Simulation summary

monoclinic zirconium dioxide, Al on the Zr site neighboring a vacant O site, charge +2, spin 1/2, on the O site with 3 Zr at a mean 2.09 Å, about C1 symmetry, nucleus: Zr with 6 O at 2.02 to 2.22 Å, 2.15 Å from the atom with the most spin by PBEsol on HSE06 geometries (remark: the isotropic part lacks core polarization) -> Zr-91 spin-dipolar hyperfine constant A_dip (A∥ = A_iso + 2A_dip) 0.36 MHz
HfZrO4 (Pc), Al on Hf's site next to Ta on Hf's site, polar orthorhombic phase, Hf and Zr in alternate (001) planes, charge -1, spin 1/2, about C1 symmetry, nucleus: Zr with 7 O at 2.02 to 2.31 Å, 3.43 Å from the atom with the most spin by PBEsol on HSE06 geometries (remark: hardly checked against measurements for such a metal; the isotropic part lacks core polarization) -> Zr-91 spin-dipolar hyperfine constant A_dip (A∥ = A_iso + 2A_dip) -0.75 MHz